First-principles data

* GaInO<sub>4</sub>Zn (space group P2/m), N in an interstitial position (N<sub>i</sub>), net charge +3, row-wise ordering of Ga and Zn atoms: DFT-r2SCAN (remark: such values missed their lab check, which had only other elements) initial-state In 3d BE shift vs. pristine bulk (one atom, 2.3 Å from defect center) 1.02 eV, initial-state Ga 2p BE shift vs. pristine bulk (one atom, 2.5 Å from defect center) 1.84 eV, initial-state Zn 2p BE shift vs. pristine bulk (one atom, 3.0 Å from defect center) 1.62 eV, initial-state Zn 2p BE shift vs. pristine bulk (one atom, 3.1 Å from defect center) 1.60 eV, initial-state In 3d core-level binding-energy shift relative to the perfect crystal, averaged over 2 atoms 3.2 Å from the defect center 1.04 eV
* wurtzite ZnO, (0001) film at +2% biaxial strain: DFT (LDA) (remark: the same calculation in r2SCAN+rVV10 missed its lab check) optical dielectric constant normal to the c-axis 5.10, ε<sub>∞</sub>,∥ 5.06